Calculations on pre-perovskite PTO (+2.4% biaxial strain in the (001) plane) with DFT-r2SCAN yield a lattice strain perpendicular to the (001) planes of -1.190 %.

Calculations on rutile nickel(II) fluoride (+1.2% biaxial strain in the (001) plane) with DFT-PBEsol yield a lattice strain perpendicular to the (001) planes of -1.107 %.

Calculations on tetragonal ordered In₀.₅Al₀.₅Sb (P-4m2) (-0.75% biaxial strain in the (001) plane) with DFT-PBE yield a lattice strain perpendicular to the (001) planes of 0.725 %.

With DFT-PBE, we obtain for tetragonal NaMgAs (P4/nmm) (+2.4% biaxial strain in the (001) plane) a lattice strain perpendicular to the (001) planes of -1.519 %.

With DFT-PBE, we obtain for matlockite PbFCl (+1.5% biaxial strain in the (001) plane) a lattice strain perpendicular to the (001) planes of -2.055 %.

With DFT-PBE, we obtain for tetragonal iron (I4/mmm) (+1.6% biaxial strain in the (001) plane) a lattice strain perpendicular to the (001) planes of -1.203 %.

Calculations on rutile magnesium fluoride (-3.6% biaxial strain in the (001) plane) with DFT-PBEsol yield a lattice strain perpendicular to the (001) planes of 2.619 %.

Calculations on Ti2Rh3Co3 (P-4m2) (+1.5% biaxial strain in the (001) plane) with DFT-PBE yield a lattice strain perpendicular to the (001) planes of -1.626 %.

With r²SCAN+D3(BJ), we obtain for tetragonal tungsten triselenide (P4/ncc) (-1% biaxial strain in the (001) plane) a lattice strain perpendicular to the (001) planes of 1.135 %.

With DFT-PBEsol, we obtain for tetragonal ordered Hf₀.₂₅Zr₀.₇₅O₂ (P-4m2) (-0.8% biaxial strain in the (001) plane) a lattice strain perpendicular to the (001) planes of 0.356 %.

With DFT-PBE, we obtain for tetragonal NaGdO₂ (I4₁/amd) (+3% biaxial strain in the (001) plane) a lattice strain perpendicular to the (001) planes of -3.487 %.

Calculations on rutile (titania) (-2% biaxial strain in the (001) plane) with DFT-PBEsol yield a lattice strain perpendicular to the (001) planes of 1.430 %.

Calculations on tetragonal RbCuAlN₂ (P-4m2) (+1.5% biaxial strain in the (001) plane) with DFT-PBEsol yield a lattice strain perpendicular to the (001) planes of -0.861 %.

Calculations on tetragonal manganese monoxide (I-4m2) (+1.5% biaxial strain in the (001) plane) with DFT (LDA) yield a lattice strain perpendicular to the (001) planes of -2.370 %.

With DFT (LDA), we obtain for tetragonal ordered Ta₀.₂₅Nb₀.₇₅Co₂ (P-4m2) (-1% biaxial strain in the (001) plane) a lattice strain perpendicular to the (001) planes of 1.000 %.

With DFT-PBE, we obtain for tetragonal Co₂PdPtCu₄ (P4mm) (+0.75% biaxial strain in the (001) plane) a lattice strain perpendicular to the (001) planes of -1.126 %.

Calculations on Zr3Ti3In2C2 (P-4m2) (+0.75% biaxial strain in the (001) plane) with DFT-PBE yield a lattice strain perpendicular to the (001) planes of -0.386 %.

With DFT-r2SCAN, we obtain for tetragonal SrPbTi₂O₆ (P4/mmm) (-3% biaxial strain in the (001) plane) a lattice strain perpendicular to the (001) planes of 2.344 %.

With DFT-PBEsol, we obtain for DyCeFe2Si2 (P4mm) (-0.5% biaxial strain in the (001) plane) a lattice strain perpendicular to the (001) planes of 0.378 %.

With DFT-r2SCAN, we obtain for tetragonal ordered Hf₀.₅Zr₀.₅O₂ (I4₁/a) (+3% biaxial strain in the (001) plane) a lattice strain perpendicular to the (001) planes of -1.050 %.

With DFT-PBE, we obtain for tetragonal BaPd₂PSb (P4mm) (+2% biaxial strain in the (001) plane) a lattice strain perpendicular to the (001) planes of -1.925 %.

With DFT-PBEsol, we obtain for tetragonal NbNiAl₂ (I-4m2) (-1.5% biaxial strain in the (001) plane) a lattice strain perpendicular to the (001) planes of 1.779 %.

Calculations on tetragonal Ti₂PdZn (P4/mmm) (-3% biaxial strain in the (001) plane) with DFT-PBEsol yield a lattice strain perpendicular to the (001) planes of 5.109 %.

With DFT-PBEsol, we obtain for tetragonal SiGe₂N₄ (I-42d) (-1% biaxial strain in the (001) plane) a lattice strain perpendicular to the (001) planes of 1.129 %.